compound & symmetry & case & theory & remark & result \\
\hline
α-Al2O3 & R-3c & Y on Al's site next to Zr on Al's site, charge -1, spin 1, about C1 symmetry, nucleus: Zr with 6 O at 2.09 to 2.22 Å, part of the defect and with the most spin & r2SCAN on HSE06 geometries & - & net spin on the atom (in its Voronoi cell) 1.076 electrons \\
α-quartz SiO2 & - & substitutional Os on the Si site, charge +2, spin 1, about C2 symmetry, nucleus: Si with 4 O at 1.58 to 1.72 Å, 3.27 Å from the atom with the most spin, mean of 2 alike & HSE06 & the ground state is unsure; the isotropic part lacks core polarization & principal ²⁹Si hyperfine value (smallest in size) -2.95 MHz; principal ²⁹Si hyperfine value (middle in size) -3.02 MHz; principal ²⁹Si hyperfine value (largest in size) -5.76 MHz \\
monoclinic HfO2 & P21/c & substitutional Sr on the Hf site next to substitutional Ta on the Hf site, charge -2, spin 1/2, about C1 symmetry, nucleus: O with 3 Hf at 2.06 to 2.33 Å and 1 Ta at 2.29 Å, 2.29 Å from the atom with the most spin & r2SCAN on HSE06 geometries & the sign means little, as η is near 1 & quadrupole coupling eQVzz/h of ¹⁷O 1.20 MHz \\
reaction IrCp(CO)2* → Ir(CO)2* + (Cp)* on Ir(211) precovered with 5.5 H per nm² & - & 1.82 nm² cell & RPBE//rev-vdW-DF2 & the saddle is mainly another motion than the bond's breaking & energy of the transition state relative to the gas-phase reactant -1.08 eV \\
upper-layer-shifted PtSSe/PtS2 bilayer, 7/12 of the long diagonal from AbC CaB, with PtSSe on top ordered Se-Pt-S from the bottom & - & sites lettered from the bottom, anions in capitals, strained to a common lattice, AbC AbC is at 1/3 & r2SCAN+rVV10 & not checked against measurements & energy relative to AbC AbC stacking 17.65 meV per unit cell; interlayer spacing between the facing atomic planes 3.173 Å; electrostatic potential step (vacuum above minus below) -596.0 mV \\
interstitial Si near the interface of Si4O5N2 on Si(001) & - & 0.3 Å into the amorphous Si4O5N2 from interface 1, bonded to 1 N + 3 Si at charge +2, bonded to 1 O + 2 Si at charge -2 & HSE06 & one site in one model; one charge is only metastable; includes a wider rearrangement of the stack; the defect moves or rebonds away from this site; a charge may be bound only by the small cell; this method missed its lab check & transition level above valence band of Si (-1/-2) 1.63 eV; transition level below conduction band of Si (-1/-2) -0.50 eV; transition level above valence band of amorphous Si4O5N2 (-1/-2) 4.11 eV; transition level below conduction band of amorphous Si4O5N2 (-1/-2) 1.89 eV \\
HfZrO4 & Pc & substitutional Mg on the Hf site next to an O-site vacancy, on the O site with 2 Hf + 1 Zr neighbours at a mean 2.11 Å, net spin 1 μB at charge -1 and 0 μB at charge -2, in a metastable form at charge -2 & HISS & this method missed its lab check & transition level above valence band (-1/-2) 5.49 eV; transition level below conduction band (-1/-2) 1.00 eV \\
monoclinic ZrO2 & P21/c & Al on Zr's site next to Ga on Zr's site, charge -2, atom: Al with 6 O at 1.87 to 2.24 Å, part of the defect & r2SCAN & - & Bader charge of Al (ground state) 2.53 e \\
transition state in the aqueous oxidation of the Si-H bond of SiH(GeH3)2-H (a cluster model of SiGe) by peracetic acid with HF & - & 3 further explicit waters, etchant at 1 mol/L, its parts already together, one-step oxidation; at this point: Si-O forms, H-O forms, Si-H breaks, O-O breaks and 4 H transfers & B3LYP-D4/C-PCM & - & Si-H distance (bond to the leaving group) 1.558 Å; magnitude of the imaginary frequency 596 cm-1; Si-O distance (forming bond) 1.811 Å; angle between the forming bond and the bond to the leaving group 62 degrees \\
amorphous In-Ga-Zn oxide (In:Ga:Zn = 3:2:1) & - & O atom (bonded to 3 In; 3.34 Å from the defect) at interstitial H (charge +1; as a hydroxyl; nearest metals Ga at 2.5 Å, In at 2.7 Å, Zn at 2.8 Å, Ga at 3.1 Å and In at 3.1 Å) & r2SCAN & not checked against measurements; a learned potential made the glass; includes a lasting rearrangement of the glass; without the cell's charged background, about 0.2 eV higher per unit of positive charge; with the core hole its sign may differ & initial-state O 1s binding-energy shift (relative to its element's mean in the defect-free film) 0.10 eV; initial-state O 1s binding-energy shift (relative to the same atom without the defect) 0.13 eV \\
amorphous In-Ga-Zn oxide (In:Ga:Zn = 1:4:1) & - & O atom (neighbours Ga at 1.81 Å (which has 4 O), Zn at 1.93 Å (4 O), Ga at 2.02 Å (4 O); 2.62 Å from the defect) at interstitial H (charge -1; as H on metal; nearest metals Ga at 1.6 Å, Zn at 2.7 Å, Ga at 3.1 Å, Ga at 3.2 Å and Zn at 3.3 Å) & r2SCAN & not checked against measurements; a learned potential made the glass; usually not the lowest form at this charge; without the cell's charged background, about 0.2 eV higher per unit of positive charge; with the core hole its sign may differ & initial-state O 1s binding-energy shift (relative to its element's mean in the defect-free film) -0.47 eV; initial-state O 1s binding-energy shift (relative to the same atom without the defect) -0.85 eV \\
the reaction Mo(PhMe)2* → Mo(cyclo[C(CH2)CHCHCHCHCH])(PhMe)* + H* on Mo(110) precovered with 9.1 CO per nm² & - & 1.75 nm² cell & harmonic transition-state theory on RPBE//rev-vdW-DF2 & any barrier to entering the layer is left out; may be too fast, as any rise to the separated fragments isn't counted & log10 of the reaction probability per collision from the gas (300 °C, if the layer doesn't block it) -19.1 \\
4H-SiC & P63mc & Be on C's site, 4H polytype, charge +3, spin 1/2, on the quasi-cubic site of C, about C1 symmetry, nucleus: Si with 4 C at 1.87 to 1.89 Å, 3.07 Å from the atom with the most spin & DD-PBE0 on HSE06 geometries & the isotropic part lacks core polarization & isotropic ²⁹Si hyperfine coupling a -33.9 MHz; axial ²⁹Si hyperfine coupling b (A∥ = a + 2b) -0.86 MHz \\
m-phase HfO2(001) on an amorphous SiO2 layer & - & O atom (bonded to 3 Hf at 2.02 to 2.09 Å; 2.5 Å from the defect's centre; 3.3 Å into the monoclinic HfO2 from the interface) at an O vacancy (charge -1; spin moment 1 μB; 2.5 Å into the monoclinic HfO2 from the interface) in a stack & PBEsol ΔSCF on HSE06 geometries & atoms' shifts narrowly missed their lab check; one small model of the interface; the mean of any spin-split line & core-level O 1s binding-energy shift (relative to the same atom without the defect) -0.27 eV \\
diffusion of the pair of substitutional Mg and a vacancy on Al sites in bulk θ-CuAl2 & - & - & PBEsol & not checked against measurements & migration barrier 0.98 eV \\
an O dangling bond (backed by two Hf) with added H near the interface of amorphous HfO2 on monolayer WS2 & - & 1.2 Å into the amorphous HfO2 from interface 1 & HSE06+D3(BJ) & one site in one model; a lower structure may be missing; not checked against measurements & passivation reaction energy (negative if exothermic) exchanging atoms with H2 molecules (Fermi level at mid-gap of monolayer WS2) -1.59 eV \\
ferroelectric LiTaO3 & R3c & substitutional vanadium on the Ta site & r2SCAN with HSE06 band edges & the carriers may be the host's own; a charge may not be stable; this method missed its lab check & highest stable charge 4 e \\
amorphous oxide of In and Zn in the atomic ratio 1:1 & - & O atom (bonded to 2 In and 2 Zn; 2.78 Å from the defect) at interstitial H (charge -1; as H on metal; nearest metals Zn at 1.6 Å, In at 1.9 Å, Zn at 2.2 Å, In at 3.2 Å and In at 3.2 Å) & LAK on r2SCAN geometries & such values missed their lab check; a learned potential made the glass; usually not the lowest form at this charge; the sign means little, as η is near 1 & quadrupole coupling C_Q of ¹⁷O 1.31 MHz \\
an adlayer of C2H4 on Rh(100) & - & 1.16 nm² cell & rev-vdW-DF2 & - & work function (3.4 per nm²) 4.42 eV; mean Bader charge per adsorbate (3.4 per nm²) -0.15 e; work function (4.3 per nm²) 4.34 eV; mean Bader charge per adsorbate (4.3 per nm²) -0.17 e; work function (5.2 per nm²) 4.17 eV; mean Bader charge per adsorbate (5.2 per nm²) -0.20 e \\
NbAl3 & I4/mmm & D022 structure, under a constant hydrostatic tension of 2 GPa, in tension along [001], other stresses relaxed, stress and strain counted from the hydrostatic state & r2SCAN & - & strain enthalpy (at 1% tensile strain) 1.3 meV/atom; strain enthalpy (at 2.5% tensile strain) 8.0 meV/atom; strain enthalpy (at 5% tensile strain) 30.9 meV/atom; strain enthalpy (at 7.5% tensile strain) 66.7 meV/atom; strain enthalpy (at 10% tensile strain) 113.4 meV/atom; strain enthalpy (at 12.5% tensile strain) 169.1 meV/atom \\
β-Si3N4 & P63/m & Si on N's site next to Ti on Si's site, charge 0, spin 1/2, on the N site with 3 Si at a mean 1.73 Å, about Cs symmetry, nucleus: Si with 4 N at 1.72 to 1.73 Å, 3.53 Å from the atom with the most spin, mean of 2 alike & DD-PBE0 on HSE06 geometries & the isotropic part lacks core polarization & isotropic ²⁹Si hyperfine coupling a -13.2 MHz; axial ²⁹Si hyperfine coupling b (A∥ = a + 2b) -0.64 MHz \\
gas-phase dissociative ionization e⁻ + W(O)Et4 → WEt4⁺ (rearranged) + O + 2 e⁻ & - & - & r2SCAN-D4//ωB97X-D3(BJ) & not checked against measurements & thermochemical threshold energy at 0 K 12.60 eV \\
2-atom magnesium nucleus on the clean GaN(10-10) surface & - & lowest form found, unreacted with the surface & PBEsol & the same calculation in r2SCAN+rVV10 missed its lab check; the intact adatom is only metastable & binding energy per atom against isolated adatoms (positive if bound) 0.00 eV; energy to detach one atom as an isolated adatom 0.00 eV \\
wurtzite AlN & - & substitutional O on the N site next to substitutional Sc on the Al site, in its lowest form at each charge & r2SCAN & not checked against measurements & lowest principal value of the elastic dipole (positive if it expands the crystal) (charge 0) 7.8 eV; middle principal value of the elastic dipole (positive if it expands the crystal) (charge 0) 10.3 eV; highest principal value of the elastic dipole (positive if it expands the crystal) (charge 0) 12.2 eV \\